Calculated properties

CH3CH2CHC/Ni(111) adsorption system by r²SCAN+rVV10//rev-vdW-DF2 (remark: the same calculation in rev-vdW-DF2 missed its lab check) => formation energy (against CH4(g) and H2(g)) 3.37 eV
SiF2I(ads) on NiSi(111) with Ni/Si termination by RPBE//rev-vdW-DF2 (remark: the same calculation in rev-vdW-DF2 missed its lab check) => formation energy (against HF(g), SiH4(g), HI(g) and H2(g)) -3.30 eV